{"formula": "CaZnPb(0001) slab", "sg": "P6_3mc, no. 186", "xc": "r2SCAN", "surface energy [J/m²]": 0.76}
{"formula": "Cu3TaTe4", "sg": "P-43m", "xc": "the study of doping limits (r2SCAN, against HSE06's band edges)", "n-type doping limit below the conduction-band bottom [eV]": 0.29, "p-type doping limit above the valence-band top [eV]": -0.40, "higher doping limit [eV]": 0.29}
{"formula": "Cd3BeSe4", "sg": "I-42m, no. 121", "xc": "r2SCAN+rVV10", "volume [Å³ per atom]": 25.0}
{"formula": "TlBO3", "sg": "R-3c, no. 167", "xc": "G₀W₀@r2SCAN", "calculated band gap by G0W0 [eV]": 2.60}
{"formula": "Sc2Te", "sg": "Pnma", "xc": "r2SCAN", "energy of the cheapest swap of two unlike atoms [eV]": 2.80}
{"formula": "SmNbO4", "sg": "C2/c, no. 15", "xc": "r2SCAN+rVV10", "bulk modulus [GPa]": 149}
{"formula": "Sm3Au3Sb4", "sg": "I-43d, no. 220", "xc": "r2SCANh", "formation energy [eV per atom]": -1.05}
{"formula": "La2H4Se", "sg": "P-3m1, no. 164", "xc": "r2SCAN", "formation energy [eV per atom]": -1.05}
{"formula": "Ca8Ta11SbO38", "sg": "P2", "case": "(20-1) surface", "xc": "r2SCAN", "remark": "perhaps lowered by a distortion", "surface energy [J/m²]": 1.10}
{"formula": "Li2O", "sg": "Fm-3m", "experiment": "formation enthalpy -142.3 kcal/mol (298 K)", "xc": "r2SCAN", "formation energy [eV per atom]": -1.98}
{"formula": "GeMoO4(001) slab", "sg": "C2/m, no. 12", "xc": "r2SCAN", "work function [eV]": 5.15}
{"formula": "CuZn2GaS4", "sg": "I-42m", "xc": "DD-r2SCANH with spin-orbit coupling", "calculated band gap [eV]": 2.91}
{"formula": "antiperovskite La3AlN(210) slab", "xc": "PBEsol", "surface energy [J/m²]": 1.09}
{"formula": "ThHOCl", "sg": "R-3m, no. 166", "xc": "HSE06+D3", "formation energy [eV per atom]": -2.52}
{"formula": "TiNbTc2", "sg": "Fm-3m, no. 225", "xc": "r2SCAN+rVV10", "shear modulus [GPa]": 104, "Young's modulus [GPa]": 273}
{"formula": "MnIr3", "sg": "I4/mmm, no. 139", "xc": "r2SCAN", "largest atomic moment [μB]": 3.52, "magnetisation [T]": 0.00, "size of the spin polarisation at Fermi level [%]": 0.00, "lead of parallel spins over the best other order [meV per magnetic atom]": -168}